DFT results

Y3Zn8In in R3m; r²SCAN; ρλ product along the least favorable axis 31.6 ×10⁻¹⁶ Ω m²
BaAcFeO4 in I4mm; HSE06; calculated minimum direct band gap 3.66 eV; calculated SOC-corrected band gap 3.64 eV
Ba3Pd3Au2 in Cmcm; r²SCAN; ΔH$_{f}$ -0.65 eV per atom
AuCu$_{3}$Sn$_{4}$Sr$_{2}$ in P$\bar{4}$m2; r²SCAN; CIELAB lightness 74; a* 12; CIELAB b* (+ yellow, − blue) 4; CIELAB chroma C* 12
Co$_{2}$InTi$_{3}$ in P4/mmm; r²SCAN; real part of the relative permittivity at 633 nm 9.7; imaginary dielectric function ε$_{2}$(633 nm) 19
Ba2Zn2Sn3 in Cmcm; r²SCAN; 5d-projected local density of states at the Fermi level per eV per barium atom 0.42; 3d-projected local density of states at the Fermi level per eV per zinc atom 0.007; 5s-projected local density of states at the Fermi level per eV per tin atom 0.032; 5p-projected local density of states at the Fermi level per eV per tin atom 0.36
Mg3V2Si4O14 in C2/c; r²SCAN+U; N$_{V}$ (300 K) 4.1e+20 cm⁻³; separation of the two highest valence bands in the VBM spin channel 0.14 eV; separation of the valence-band edges of the two spin channels 2.46 eV
CrMg$_{2}$Mn$_{3}$S$_{8}$ in C2/m; r²SCAN; ρλ product along the least favorable axis 104 ×10⁻¹⁶ Ω m²; current spin polarization 57 %